{"formula": "tetragonal CuAgAlFeS4", "sg": "I-4, tetragonal", "case": "1 + 1 superlattice", "xc": "DFT-HSE06", "remark": "not the ground state", "net magnetic moment [μB per atom]": 0.6}
{"formula": "CrRu3Zn2", "sg": "P4/mmm", "xc": "PBEsol+DMFT", "largest lasting moment of a d shell in the paramagnet [μB]": 0.613, "largest instantaneous moment of a d shell [μB]": 2.065, "mass enhancement of the quasiparticles": 1.382}
{"formula": "tetragonal Hg2OTe", "sg": "I-42d, tetragonal", "xc": "DFT-PBEsol", "calculated band gap [eV]": 0.0}
{"formula": "Pt2CoNi2Al3", "sg": "R3m", "xc": "vdW-DF-cx", "remark": "doubtful: it includes the strain energy of another functional's geometry", "formation energy [eV per atom]": -0.6}
{"formula": "Sc2HfZrN4", "sg": "P4/mmm", "case": "2 + 2 superlattice", "xc": "optB88-vdW", "remark": "doubtful: it includes the strain energy of another functional's geometry", "formation energy [eV per atom]": -2.4}
{"formula": "hexagonal lanthanum iodide", "sg": "P63/m, hexagonal", "experiment": "LaI3 (Cmcm): formation enthalpy = -700.8 kJ/mol (298 K)", "xc": "DFT-r2SCAN", "formation energy [eV per atom]": -1.9}
{"formula": "trigonal Ir3Ge2", "sg": "P-3m1, trigonal", "xc": "PET-OMat-S (machine-learned potential)", "shear modulus (Hill average) [GPa]": 67.19, "Young's modulus (Hill average) [GPa]": 181.7, "elastic constant C11 [GPa]": 306.3, "elastic constant C12 [GPa]": 156.9, "elastic constant C13 [GPa]": 174.9, "elastic constant C33 [GPa]": 230.8}
{"formula": "monoclinic CsRbCaMgSb2", "sg": "Pm, monoclinic", "case": "2 + 2 superlattice", "xc": "DFT-PBEsol", "calculated band gap [eV]": 1.2}
{"formula": "orthorhombic ZrTiTa2V4Ge4", "sg": "Pmm2, orthorhombic", "case": "1 + 1 superlattice", "xc": "MS2", "calculated band gap [eV]": 0.0}
{"formula": "orthorhombic MgIrRuCoC", "sg": "Pmmm, orthorhombic", "case": "3 + 3 superlattice", "xc": "DFT-r2SCAN", "density of states within about 0.4 eV of the Fermi level [states/eV per atom]": 0.659}
{"formula": "Sc2SnS", "sg": "R-3m", "xc": "SCAN+rVV10", "density of states within about 0.4 eV of the Fermi level [states/eV per atom]": 0.542}
{"formula": "rhombohedral CsLaS2", "sg": "R-3m, rhombohedral", "xc": "DFT-HSE06", "mean electron effective mass [electron masses]": 0.52}
{"formula": "monoclinic Ti2AgAu", "sg": "P2/m, monoclinic", "case": "4 + 4 superlattice", "xc": "DFT-r2SCAN", "net magnetic moment [μB per atom]": 0.6}
{"formula": "LiTlBr4", "sg": "C2/m", "xc": "rev-vdW-DF2", "mean distance from Br to its 3 nearest neighbours [Å]": 2.784}
{"formula": "hexagonal Cu2SnBi", "sg": "P-6m2, hexagonal", "xc": "DFT-PBEsol", "formation energy [eV per atom]": 0.0}
{"formula": "monoclinic CsKCAs2", "sg": "C2/m, monoclinic", "case": "2 + 2 superlattice", "xc": "r²SCAN+D3(BJ)", "remark": "doubtful", "hole mass (harmonic mean over directions) [m_e]": 1.068}
{"formula": "tetragonal CoIrAl2", "sg": "P4/mmm, tetragonal", "case": "3 + 3 superlattice", "xc": "DFT-r2SCAN", "net magnetic moment [μB per atom]": 0.1}
{"formula": "tetragonal TaNbWAl", "sg": "P4/mmm, tetragonal", "case": "2 + 2 superlattice", "xc": "MS-B86bl", "density of states within about 0.4 eV of the Fermi level [states/eV per atom]": 0.646}
{"formula": "orthorhombic CoNiInSb", "sg": "Pmn21, orthorhombic", "xc": "DFT-HSE06", "density of states within about 0.4 eV of the Fermi level [states/eV per atom]": 0.407}
{"formula": "rhombohedral InBiTeSe", "sg": "R3m, rhombohedral", "case": "1 + 1 superlattice", "xc": "DFT-HSE06", "formation energy [eV per atom]": -0.3}
{"formula": "B4 magnesium sulfide", "xc": "DFT-HSE06", "elastic constant C33 [GPa]": 85.70, "elastic constant C44 [GPa]": 20.10, "Poisson's ratio (Hill average)": 0.343, "longitudinal speed of sound in a polycrystal [km/s]": 6.500, "transverse speed of sound in a polycrystal [km/s]": 3.178, "elastic Debye temperature [K]": 375.4}
{"formula": "tetragonal Fe6SiGe", "sg": "P-4m2, tetragonal", "case": "2 + 2 superlattice", "xc": "DFT-r2SCAN", "Poisson's ratio (Hill average)": 0.287, "longitudinal speed of sound in a polycrystal [km/s]": 6.159, "transverse speed of sound in a polycrystal [km/s]": 3.369, "elastic Debye temperature [K]": 488.4}
{"formula": "tetragonal Mg4Ru2CuAg", "sg": "P4/mmm, tetragonal", "case": "2 + 2 superlattice", "xc": "DFT-r2SCAN", "volume [Å³ per atom]": 15}
{"formula": "tetragonal CaCoAuSi2", "sg": "I-4m2, tetragonal", "xc": "DFT-r2SCAN", "density of states within about 0.4 eV of the Fermi level [states/eV per atom]": 0.390, "spin polarisation near the Fermi level [%]": -4.38, "largest spin moment on one atom [μB]": 1.442}